| Compound | Case | Theory | Remark | Change in initial-state Si 2p binding energy caused by the defect at one atom 4.0 Å from its centre [eV] | Change in initial-state O 1s binding energy caused by the defect at one atom 4.3 Å from its centre [eV] | Mean defect-induced chemical shift of the silicon 2p binding energy (initial state, 2 atoms at 5.0 Å from the defect centre) [eV] | Change in initial-state Si 2p binding energy caused by the defect at one atom 5.4 Å from its centre [eV] |
|---|---|---|---|---|---|---|---|
| SiO2/Si(001) system with nitrogen incorporation | regular Si-Si bond with added F (charge +1; 1.2 Å into the Si from the interface; nearest its centre are F at 0.3 Å, Si at 1.8 Å and Si at 2.0 Å) in a stack | PBEsol on HSE06 geometries | atoms' shifts narrowly missed their lab check; one small model of the interface | 0.27 | 0.45 | 0.27 | 0.97 |